First-principles data

[PBEsol] β1-AlCu3, biaxially strained by +2% in the (111) plane: frequency of the lowest Γ-point optical mode (negative values denote imaginary frequencies) = 141.8 cm^-1
[evGW0@r2SCAN] rhombohedral TlCs3F4 (R3m), biaxially strained by +1% in the (0001) plane: computed smallest valence-to-conduction band gap at the same k-point = 7.592 eV